Simulation summary

When a neutral Te-on-Zn antisite defect (TeZn) in ZnSnCTe [R3m, rhombohedral] (relative to the pure elements, supercell of 28 atoms) is calculated with DFT-PBEsol, the energy of formation is 2.7 eV. We ran DFT-PBEsol on a neutral P vacancy in CuAu-ordered Ga2PAs [P-4m2] (32-atom cell, from the pure elements) (remark: doubtful: it includes the strain energy of another functional's geometry) and found that its energy of formation is 3.2 eV. When a neutral Lu vacancy in LuPd3 [Pm-3m] (32-atom cell, Pd-rich) is calculated with MACE-MPA-0 (machine-learned potential), the energy of formation is 1.3 eV. We ran DFT-PBEsol on a neutral Li self-interstitial (Li_{i}) in NaLiNb2O6 [R3, rhombohedral] (relative to the pure elements, supercell of 40 atoms) and found that its energy of formation is -0.8 eV. When a neutral Ta-on-W antisite in TaW [Pm-3m] (32-atom cell, Ta-rich) is calculated with DFT-PBE (remark: doubtful), the energy of formation is 0.0 eV. We ran DFT-r2SCAN on a neutral W vacancy (VW) (next to 4 Mo, 4 Nb and 6 W) in Nb2W3Mo2 [R3m, rhombohedral] (relative to the pure elements, supercell of 28 atoms) (remark: doubtful: it includes the strain energy of another functional's geometry) and found that its energy of formation is 3.5 eV. When a neutral Br vacancy in Cs4PBr [R-3m] (24-atom cell, from the pure elements) is calculated with DFT-PBE, the energy of formation is 3.8 eV. We ran DFT-r2SCAN on the neutral O interstitial (O_{i}) in beta-Si3N4 (28-atom simulation cell, Si-rich chemical potentials) (remark: doubtful: it includes the strain energy of another functional's geometry) and found that its energy of formation is 1.7 eV. When a neutral In-on-As antisite in In2PAs [P-4m2] (32-atom cell, from the pure elements) is calculated with DFT-PBE, the energy of formation is 2.3 eV. We ran PET-OMat-S (machine-learned potential) on a neutral Sr vacancy (7-fold site) in Sr2SnS4 [Ama2] (28-atom cell, from the pure elements) and found that its energy of formation is 5.7 eV. When a neutral B interstitial in MoW2N3 [R32] (24-atom cell, from the pure elements) is calculated with SevenNet-l3i5 (machine-learned potential), the energy of formation is 1.8 eV. We ran DFT (LDA) on a neutral As vacancy (next to 3 Ga and 1 In) in In2Ga2AlAs5 [Cm] (30-atom cell, from the pure elements) and found that its energy of formation is 2.8 eV. When a neutral Zn-on-Be antisite defect (ZnBe) (site 2 of 2) in Be2ZnCd3Te6 [P1, triclinic] (relative to the pure elements, supercell of 36 atoms) is calculated with MACE-MPA-0 (machine-learned potential), the energy of formation is -0.4 eV. When a neutral Hf vacancy (VHf) (next to 3 C and 3 N) in Hf3CN2 [P-3m1, trigonal] (+0.8% biaxial strain in the (0001) plane (cubic {111}), 24-atom supercell, referenced to the pure elements) is calculated with DFT-PBE, the energy of formation is 4.3 eV. When a neutral O vacancy (VO) in α-NaAlO2 (biaxially strained by +1.2% in the (0001) plane (ordered-cell indices), supercell of 28 atoms, chemical potentials of the pure elements) is calculated with RPBE (remark: doubtful: it includes the strain energy of another functional's geometry), the energy of formation is 6.3 eV. We ran DFT-PBEsol on a neutral In vacancy (VIn) (site 2 of 3) in ordered In1.5Al0.5O3 [R3, rhombohedral] (relative to the pure elements, supercell of 40 atoms) and found that its energy of formation is 8.3 eV. When a neutral Si vacancy (VSi) (site 1 of 3) in GeSi5 [I-4m2, tetragonal] (30-atom simulation cell, Ge-rich chemical potentials) is calculated with PET-OMat-S (machine-learned potential), the energy of formation is 3.2 eV. We ran PBE+D3(BJ) on a neutral In self-interstitial (In_{i}) in In2Ga2SSe3 [P3m1, trigonal] (referenced to the elemental phases, 32 atoms per supercell, biaxial ε∥ = -0.5% in (0001)) (remark: doubtful) and found that its energy of formation is 1.5 eV. We ran r2SCAN+D3(BJ) on a neutral Br interstitial in Bi2BrI5 [Cm] (24-atom cell, from the pure elements) (remark: doubtful: it includes the strain energy of another functional's geometry) and found that its energy of formation is 0.7 eV. When a neutral Zn vacancy (site 2 of 3) in BeZn3S3Se [P3m1] (32-atom cell, from the pure elements) is calculated with DFT-PBEsol, the energy of formation is 3.5 eV. We ran PET-MAD-S 1.6 (machine-learned potential) on a neutral Sn-on-Hf antisite defect (SnHf) (14-fold site) in Hf10CuSn7 [P-31m, trigonal] (relative to the pure elements, supercell of 36 atoms) and found that its energy of formation is 1.6 eV. When a neutral Se-on-S antisite defect (SeS) in HfSSe [P3m1, trigonal] (relative to the pure elements, supercell of 27 atoms) is calculated with optB88-vdW (remark: doubtful: it includes the strain energy of another functional's geometry), the energy of formation is 0.8 eV. When a neutral Pt-on-Ti antisite defect (PtTi) in TiPt2Se6 [P-3m1, trigonal] (relative to the pure elements, supercell of 36 atoms) is calculated with MACE-MPA-0 (machine-learned potential) (remark: doubtful: it includes the strain energy of another functional's geometry), the energy of formation is 2.7 eV. When a neutral N vacancy (VN) in hexagonal GaN (36-atom simulation cell, Ga-rich chemical potentials) is calculated with MACE-MPA-0 (machine-learned potential), the energy of formation is 2.5 eV. We ran DFT-r2SCAN on the neutral Li interstitial (Li_{i}) in baddeleyite (ZrO2) (24-atom simulation cell, Zr-rich chemical potentials) and found that its energy of formation is 1.0 eV. When a neutral Si vacancy (site 6 of 7) in VW4Ge3Si7 [Cm] (30-atom cell, from the pure elements) is calculated with DFT-PBEsol, the energy of formation is 2.9 eV. When the neutral H interstitial (H_{i}) in Ga2AlInO6 [R3, rhombohedral] (relative to the pure elements, supercell of 40 atoms) is calculated with PBE+D3 (remark: doubtful: it includes the strain energy of another functional's geometry), the energy of formation is 2.1 eV. When a neutral O vacancy (VO) (site 1 of 4) in Mg4GeSiO8 [P3m1, trigonal] (relative to the pure elements, supercell of 28 atoms) is calculated with r2SCAN+D3(BJ) (remark: doubtful: it includes the strain energy of another functional's geometry), the energy of formation is 4.4 eV. We ran DFT-PBEsol on a neutral C vacancy (VC) (next to 4 Si) in ordered Si0.5Ge0.5C [P-4m2, tetragonal] (relative to the pure elements, supercell of 32 atoms) and found that its energy of formation is 4.2 eV. We ran BLYP on a neutral O vacancy in Na3OCl [Pm-3m] (35-atom cell, from the pure elements) (remark: doubtful: it includes the strain energy of another functional's geometry) and found that its energy of formation is 5.7 eV. We ran PET-OMat-S (machine-learned potential) on a neutral Se vacancy (VSe) in BaNiSe2 [R-3m, rhombohedral] (relative to the pure elements, supercell of 32 atoms) and found that its energy of formation is 1.3 eV. When a neutral K vacancy (VK) in KFeSe2 [C2/c, monoclinic] (relative to the pure elements, supercell of 32 atoms) is calculated with MACE-MPA-0 (machine-learned potential) (remark: doubtful: it relaxed to a cell whose proportions differ from the given one's by over 8%), the energy of formation is 2.1 eV.